Simulation summary

Formula; Symmetry; Case; Method; Remark; Bulk modulus K [GPa]
Cs2LiInCl6; Fm-3m; -; r²SCAN; -; 25
AsS₃F; Pc; -; PET-MAD-S 1.6+D3(BJ) (machine-learned potential); -; 10
Zr5Al2Si3; R-3m; -; PET-OMat-S (machine-learned potential); -; 93
SrPdPb3; I4mm; -; r²SCAN; -; 52
Ti₄MoCu₃; P4/mmm; -; MACE-MPA-0 (machine-learned potential); -; 127
CoTeCl; C2/m; -; rVV10; -; 38
BaCa₃O₄; Pm3̄m; keeping the SrCa₃O₄ lattice; r²SCAN; doubtful: two programs disagree under PBEsol; 141
CoNi₇B₄; Cmm2; -; r²SCAN; -; 275